Calculated properties

Calculations on calcite lutetium orthoborate (R-3c, rhombohedral) with HSE06 yield a theoretical lowest direct bandgap of 7.30 eV.